Simulation summary

Calculations on a near-interface O vacancy in polar-face SiO₂/4H-SiC interface model 3 (0.6 Å into the amorphous SiO2 from interface 2, the C face, (000-1), of 4H-SiC against SiO2, total charge 0, reaction: Si-C + HF → Si-F + H-C) with r2SCAN+rVV10 + transition-state theory with a kT/h prefactor (remark: one path at one site in one model; may include a change elsewhere in the stack; not checked against measurements) yield a common logarithm of the forward rate coefficient in s⁻¹, with zero-point correction, at 125 °C of -16.8, a common logarithm of the forward rate coefficient in s⁻¹, with zero-point correction, at 400 °C of -4.4, a log10 k_r (s⁻¹, ZPE-corrected, T = 125 °C) of -27.0 and a log10 k_r (s⁻¹, ZPE-corrected, T = 400 °C) of -10.5.

Calculations on an N DB with two Ga back bonds and one Al back bond near the Si₃N₄/Al₀.₂₅Ga₀.₇₅N interfaces on the polar faces (0.8 Å into the Al0.25Ga0.75N from interface 2, the N face, (000-1), of Al0.25Ga0.75N against Si3N4, total charge 0, reaction: N-H → bare N + H on a nearby anion) with HISS + transition-state theory with a kT/h prefactor (remark: one path at one site in one model; not checked against measurements) yield a common logarithm of the forward rate coefficient in s⁻¹, with zero-point correction, at 125 °C of -12.2, a common logarithm of the forward rate coefficient in s⁻¹, with zero-point correction, at 400 °C of -1.7, a log10 k_r (s⁻¹, ZPE-corrected, T = 125 °C) of -0.3 and a log10 k_r (s⁻¹, ZPE-corrected, T = 400 °C) of 5.3.